Simulation summary

RPBE ΔSCF on r2SCAN+rVV10 geometries gives a surface Co atom (bonded to 9 Co, and to Cl and Mo of the adsorbate; 0.1 Å above the adsorbate-free surface's top heavy atom) beside reacted MoO2Cl2 (split into ClMoO2 (on Co) and Cl (on Co)) on bare Co(0001) surface (coverage 1.19 × 10¹⁴ cm⁻²) (remark: its lab check passed, but had no case like this; its calibration, in a metal, may not carry over; other products may be lower; about the mean of a spin-split line) a Co 2p3/2 core-level binding energy relative to E_F (calibrated against one experimental peak) of 778.11 eV.